r2SCAN meta-GGA gives Si on Ni's site paired with one Ni vacancy in NiSi in Pnma (remark: not checked against measurements; a lower path may exist) an activation volume of migration along the c axis of 3.8 Å^3, an attempt frequency ν* along the c axis (Vineyard) of 89 THz and a magnitude of the imaginary frequency at the saddle point along c of 2.2 THz. ωB97M-V//ωB97X-D3(BJ) predicts that gaseous AuCl⁺ (cation of: gold monochloride) has a ground-state multiplicity of 2. ωB97M-V//ωB97X-D3(BJ) gives the gas-phase reaction Si(CH3)3(OCH3) + Si(NH2)(OSiH3)3 → Si(CH3)3(NHSi(OSiH3)3) + CH3OH (second reactant: a molecular model of an amino group on oxide; surface modeled: silicon oxynitride) (remark: not checked against measurements) a ΔHr(T = 298 K) of 29.0 kJ/mol, a molar Gibbs energy change on reaction at 100 °C and a pressure of 1 bar of 41.9 kJ/mol, a molar Gibbs energy change on reaction at 200 °C and a pressure of 1 bar of 45.8 kJ/mol, a molar Gibbs energy change on reaction at 300 °C and a pressure of 1 bar of 49.7 kJ/mol and a molar Gibbs energy change on reaction at 400 °C and a pressure of 1 bar of 53.8 kJ/mol. scalar-relativistic PBE0 gives an isolated neutral Nb–Os atom pair (most stable electronic state found within the spin-unrestricted approach) (remark: unlike r2SCAN's) a number of excess majority-spin electrons at a distance of 0.8 Å of 1. r2SCAN meta-GGA predicts that an interstitial H atom in α-tin monoxide (charge state +1) has a Bader partial charge q on one oxygen atom lying 1.0 Å from the defect center of -1.34 e, a q_Bader(Sn) averaged over 3 atoms 2.5 Å from the defect center of 1.33 e, a Bader partial charge q on one tin atom lying 2.6 Å from the defect center of 1.32 e, a q_Bader(O) averaged over 2 atoms 2.7 Å from the defect center of -1.31 e, a Bader partial charge q on one oxygen atom lying 3.0 Å from the defect center of -1.31 e and a q_Bader(Sn) averaged over 2 atoms 3.3 Å from the defect center of 1.32 e. r²SCAN with semicore states gives an O atom (bonded to 2 Ga and 1 Zn at 1.82 to 1.94 Å) in amorphous In-Ga-Zn oxide (In:Ga:Zn = 3:1:2) (defect-free, quenched sample 1) (remark: such values missed their lab check; a learned potential made the glass) a ¹⁷O quadrupole coupling C_Q (eQV_zz/h) of 5.91 MHz. LAK on r²SCAN geometries gives an O atom (bonded to 1 Ga and 2 Zn; 3.13 Å from the defect) at an O vacancy (charge 0; the missing O was bonded to 1 In, 1 Ga and 1 Zn; nearest metals In at 1.4 Å, Ga at 1.4 Å, Zn at 2.6 Å, Zn at 3.4 Å and Zn at 3.5 Å) in amorphous InGaZnO4 of low density (5.24 g/cm³) (remark: such values missed their lab check; a learned potential made the glass) a ¹⁷O quadrupole coupling C_Q (eQV_zz/h) of 4.35 MHz. ωB97M-V with measured sublimation enthalpies predicts that the reaction MoOF4(g) + 1/2 (CH3)2NNH2(g) → Mo(s) + CO(g) + 1/2 N2(g) + 4 HF(g) (remark: this method missed its lab check) has an enthalpy of reaction at 298 K of 0.66 eV. rev-vdW-DF2//r²SCAN+rVV10 predicts that the reaction B2H6(g) → BH3* + BH3(g) (dissociative adsorption) at two bonded surface atoms (bare Ge and bare Ge) on Si(110) with H termination away from the reaction site (lateral cell area of 1.25 nm²) (remark: not checked against measurements) has an E_ads of the unreacted molecule (negative = bound) of -0.28 eV, a reaction energy ΔE, separated reactants → separated products of 1.07 eV and a best-site reaction energy including product desorption, from separated reactants to separated products (best of the sites found) of 0.99 eV. r2SCAN meta-GGA predicts that a substitutional Cl impurity at the Zr site in Al₃Zr (zirconium trialuminide) in Pm3̄m, cubic has an Ω_rel (supercell size: 216 sites) of 2.7 Å^3, a shortest defect–Al distance of 2.84 Å and a net atomic charge of the Cl defect atom from Bader analysis of -1.09 e. r2SCAN meta-GGA predicts that the 18 O atoms (those within 4 Å of the defect) at an O vacancy holding two H (charge 0; as two H on metals; the missing O was bonded to 2 Ga and 2 Zn; nearest metals Zn at 1.8 Å, Ga at 2.0 Å, Ga at 2.1 Å, Zn at 2.3 Å and Ga at 3.3 Å) in a-Ga-Zn-O (cation ratio Ga:Zn = 5:1) (remark: not checked against measurements; a learned potential made the glass) has an average O 1s XPS binding-energy shift (initial-state approximation, referenced to the same atoms without the defect) of 0.00 eV. r²SCAN+rVV10//rev-vdW-DF2 gives the reaction COH* → OH* + C* on Rh(111) precovered with 6.0 O per nm² (1.01 nm² cell) (remark: the same calculation in rev-vdW-DF2 missed its lab check on clean surfaces' barriers; the slab's lower magnetic state isn't used) a forward barrier Ea,fwd, referenced to the adsorbed reactant of 1.93 eV, an activation barrier for the back reaction starting from separately adsorbed products of 0.93 eV and a transition-state energy relative to that on the clean surface, both referenced to the gas phase of 0.35 eV. DFT-LDA gives wurtzite GaN with Sc on 50% of the cation sites, with the dopants confined to every second basal plane (stress-free, Ga24Sc24N48 cell) (remark: not checked against measurements) an electromechanical coupling factor kt² of 11.1 %. r²SCAN on HSE06 geometries predicts that a defect pair of a substitutional Mg impurity at the Si site and an interstitial H atom in β-silicon nitride in P6₃/m, hexagonal (charge 0, spin 1/2, about Cs symmetry, nucleus: Si with 4 N at 1.73 to 1.74 Å, 3.33 Å from the atom with the most spin, mean of 2 alike) (remark: the isotropic part lacks core polarization) has a ²⁹Si isotropic hyperfine coupling constant of 4.49 MHz and an anisotropic ²⁹Si hyperfine constant b (A∥ = a + 2b) of -0.59 MHz. DFT (PBEsol) gives SrNi₂Sb₂ (strontium nickel antimonide) in I4/mmm, tetragonal (r2SCAN-relaxed structure) an areal ballistic conductance for transport normal to the (001) plane of 0.565 ×10¹⁵ S/m², an areal ballistic conductance for transport normal to the (100) plane of 0.493 ×10¹⁵ S/m², an areal ballistic conductance for transport normal to the (110) plane of 0.485 ×10¹⁵ S/m², an areal ballistic conductance for transport normal to the (101) plane of 0.512 ×10¹⁵ S/m² and an areal ballistic conductance for transport normal to the (111) plane of 0.499 ×10¹⁵ S/m². r²SCAN+rVV10 gives the reaction Al-O + H2O → Al-OH + H-O of one molecule with one Al-O bond in a-MgAl₂O₄ (attack on Al in one AlO6 unit, breaking a representative 1.91 Å bond to O with 3 Al and 1 Mg neighbors at 91°, 95° and 166° to that bond) (remark: barely checked against measurements; a learned potential made the glass; other bonds change too; probably about 0.2 eV too low, to judge by coupled cluster on molecules; the search is unsure in glasses with a metal) a ΔE‡ (relative to the separated gas molecule and glass) of 2.05 eV.